DFT results

- FePt₃B₄ (Pmm2): PBEsol ΔHf -0.04 eV atom⁻¹
- TiAu2Al (P4/mmm): PBEsol ΔHf -0.44 eV atom⁻¹
- Sr₆SbP₅ (P31m): BLYP ΔHf -1.21 eV atom⁻¹
- Co₃As (Pm3̄n): HSE06 (remark: doubtful: it includes the strain energy of another functional's geometry) ΔHf 0.03 eV atom⁻¹
- Ca₄Hf₃O₁₀ (I4/mmm): N12 ΔHf -3.16 eV atom⁻¹
- Ag₃BiSe₄ (I4̄2m): PBEsol ΔHf -0.03 eV atom⁻¹
- ScMnGe (P4/nmm): r2SCAN+rVV10 (remark: doubtful: it includes the strain energy of another functional's geometry) ΔHf -0.70 eV atom⁻¹
- Sc₄Co₂NiZn (R3̄m): SevenNet-l3i5 (machine-learned potential) ΔHf -0.40 eV atom⁻¹
- Sc₄Ag₂AuAl (R3̄m): AM05 (remark: doubtful: it includes the strain energy of another functional's geometry) ΔHf -0.46 eV atom⁻¹
- CBrN (R3m): rVV10 ΔHf 0.30 eV atom⁻¹; vs measured: CBrN (Pmmn): formation enthalpy = 33.58 kcal/mol (298 K)
- NaScAg2Cl6 (R3): HSE06 ΔHf -1.55 eV atom⁻¹
- Sn₄H₈N₂S₂ (C2/c): LDA (remark: doubtful: it includes the strain energy of another functional's geometry) ΔHf 0.12 eV atom⁻¹
- Pt₃Te₂ (R32): LDA ΔHf -0.04 eV atom⁻¹
- TiCuNiGa (F-43m): RPA@r2SCAN ΔHf -0.42 eV atom⁻¹
- SrTa7O9 (P4/mmm): OFR2 ΔHf -2.37 eV atom⁻¹
- Au4SnGeSb2 (Imma), Imma order with 62% unlike pairs: PBEsol ΔHf -0.04 eV atom⁻¹
- Re₄Fe₂CoNi₃ (P4mm): HSE06 (remark: doubtful: it includes the strain energy of another functional's geometry) ΔHf 0.23 eV atom⁻¹
- Cu₉Hg₂Ge (P4/mmm): optB88-vdW ΔHf 0.11 eV atom⁻¹
- Nb₂MoWS₁₀ (P4̄m2): mBEEF (remark: doubtful: it includes the strain energy of another functional's geometry) ΔHf -0.45 eV atom⁻¹
- MnNiGa₂ (P4/mmm): MACE-MPA-0 (machine-learned potential) (remark: doubtful: it relaxed to a cell whose proportions differ from the given one's by over 8%) ΔHf -0.26 eV atom⁻¹
- WTiSi₃C₅ (P3m1): HSE06 (remark: doubtful: it includes the strain energy of another functional's geometry) ΔHf 0.05 eV atom⁻¹
- Ba₃CaHf₂Se₈ (P3̄m1): HSE06 ΔHf -1.80 eV atom⁻¹
- Ta₅W₃ (P4/mmm): RPA@r2SCAN ΔHf -0.06 eV atom⁻¹
- CaYPd₂As₂ (P3̄m1): vdW-DF3-opt2 (remark: doubtful: it includes the strain energy of another functional's geometry) ΔHf -1.08 eV atom⁻¹